Computed values

Cu4F6O in P1 | r2SCAN meta-GGA | energy above hull 40 meV/atom | cohesive energy 3.76 eV/atom | density 5.15 g/cm³
LaYMo2C3 in Cm | r2SCAN meta-GGA | absorption of a small sphere in water (400 to 700 nm) 13 μm²/μm³ | absorption of a small sphere in water (700 to 1350 nm) 6.6 μm²/μm³
Al3GaSb4 in P-43m | GW (G0W0@r²SCAN) | computed band gap 1.28 eV
Cs2F6InRb in Fm-3m | r2SCAN meta-GGA | mean Bader basin volume (Cs) 37.3 Å³ | mean Bader basin volume (Rb) 23.6 Å³ | mean Bader basin volume (In) 10.9 Å³ | mean Bader basin volume (F) 17.1 Å³
B4HfTa in P6/mmm | r2SCAN meta-GGA | interband ε2 (3 eV) 11 | interband ε2 (5 eV) 9.2
Tl3Zn2MnF9 in P-3m1 | r²SCAN+U | nearest neighbours (Zn–F) 2.04 Å | nearest neighbours (Mn–F) 2.13 Å | nearest neighbours (Tl–F) 2.93 Å
NiPZr in P-6m2 | r2SCAN meta-GGA | plasma frequency 4.41 eV | rms Fermi velocity 4.29 ×10⁵ m/s | resistivity times mean free path 11.5 ×10⁻¹⁶ Ω m² | lowest plasma frequency 4.40 eV | highest plasma frequency 4.44 eV | resistivity times mean free path along best axis 10.5 ×10⁻¹⁶ Ω m²
AsGaLa4Se2 in P2/m | r²SCAN+rVV10 | band centre from the Fermi level (filled shells, Se 4p) -3.87 eV